NaLi2NbO4 (P21/m) | r²SCAN | enthalpy of formation: -2.52 eV atom⁻¹
hexagonal Sr2CuZn2As3 (strontium copper zinc arsenide) (P63/mmc) | HSE06 | enthalpy of formation: -0.85 eV atom⁻¹
tetragonal La2Cu2O5 (lanthanum copper oxide) (I41/amd) | r²SCAN | enthalpy of formation: -2.07 eV atom⁻¹
tetragonal KBeAs (potassium beryllium arsenide) (P4/nmm) | r²SCAN | enthalpy of formation: -0.47 eV atom⁻¹
cubic HfRuSb (hafnium ruthenium antimonide) (F-43m) | PBE | enthalpy of formation: -0.50 eV atom⁻¹
Rb2HfF6 (P-3m1) | r²SCAN | enthalpy of formation: -3.72 eV atom⁻¹
K2CrCl4 (P4/mmm) | r²SCAN+U | enthalpy of formation: -1.86 eV atom⁻¹ [experiment: K2CrCl4 (phase not stated): formation enthalpy = -303.6 kcal/mol]
monoclinic Ca2AuC2 (calcium gold carbide) (C2/m) | PBE | enthalpy of formation: -0.23 eV atom⁻¹
monoclinic AgMn2FeO6 (silver manganese iron oxide) (C2/m) | r²SCAN+U | enthalpy of formation: -1.52 eV atom⁻¹
triclinic NbTe2I2 (P-1), spin-unpolarized | r²SCAN+rVV10 | enthalpy of formation: -0.47 eV atom⁻¹
rhombohedral Cs3Au3SbP (R3m) | HSE06 | enthalpy of formation: -0.54 eV atom⁻¹
trigonal Li2MgS2 (lithium magnesium sulfide) (P-3m1) | r²SCANh | enthalpy of formation: -1.58 eV atom⁻¹
orthorhombic NbCoB2 (niobium cobalt boride) (Pnma) | r²SCAN | enthalpy of formation: -0.60 eV atom⁻¹
KEuGeS4 (P21) | PBE | enthalpy of formation: -1.13 eV atom⁻¹
ThSbAs (P4/nmm) | PBE | enthalpy of formation: -0.99 eV atom⁻¹
trigonal Cu3Mn4F14 (copper manganese fluoride) (P3) | r²SCAN | enthalpy of formation: -2.40 eV atom⁻¹
hexagonal Rb4Sr(O2)3 (P-6) | r²SCAN | enthalpy of formation: -1.26 eV atom⁻¹
tetragonal Li2ThGe2 (lithium thorium germanide) (P4/nmm), spin-unpolarized | r²SCAN | enthalpy of formation: -0.59 eV atom⁻¹
tetragonal Cu8Ge2S9 (I-4m2) | r²SCAN | enthalpy of formation: -0.25 eV atom⁻¹
CaTa2O6 (R32) | r²SCAN | enthalpy of formation: -3.22 eV atom⁻¹
hexagonal Ho3RhAu2Cd3H3 (P-62m) | r²SCAN | enthalpy of formation: -0.54 eV atom⁻¹
hexagonal La2NiTcO6 (lanthanum nickel technetium oxide) (P63/mmc) | r²SCAN+rVV10 | enthalpy of formation: -2.32 eV atom⁻¹
tetragonal intermetallic NiCuZn2 (P4/mmm) | r²SCAN | enthalpy of formation: -0.17 eV atom⁻¹
orthorhombic intermetallic Ca6PtCd3 (Immm) | r²SCAN | enthalpy of formation: -0.44 eV atom⁻¹
rhombohedral intermetallic K2Pd3Pb4 (R-3m) | r²SCAN | enthalpy of formation: -0.25 eV atom⁻¹
rhombohedral LiMnIO6 (R-3) | r²SCAN | enthalpy of formation: -1.18 eV atom⁻¹
Mg2Cd2O3(OH)2 (P-3m1) | r²SCAN+rVV10 | enthalpy of formation: -1.86 eV atom⁻¹
orthorhombic intermetallic SrCaAg (Cmcm) | r²SCAN | enthalpy of formation: -0.20 eV atom⁻¹
rhombohedral intermetallic TbMg6 (R-3m) | PBE | enthalpy of formation: -0.02 eV atom⁻¹
tetragonal Li2CaHfO4 (lithium calcium hafnium oxide) (I-4m2) | r²SCAN | enthalpy of formation: -3.01 eV atom⁻¹
trigonal Th2N2Se (P-3m1) | HSE06 | enthalpy of formation: -2.10 eV atom⁻¹
monoclinic Cr2TeO5 (P21/m) | r²SCAN+U | enthalpy of formation: -1.81 eV atom⁻¹